Computed values

We ran optB88-vdW on WSe2 (P63/mmc) (2H polytype, in tension along [0001], other stresses relaxed) (remark: not checked against measurements) and found that its ε_eng at peak tensile stress is 10 %.

We ran r²SCAN on AuAl₂ (Fm3̄m) (C1 (fluorite) structure, fully relaxed tensile deformation in the [100] direction) (remark: not checked against measurements; in r2SCAN an instability sets in before the peak) and found that its ε_eng at peak tensile stress is 35 %.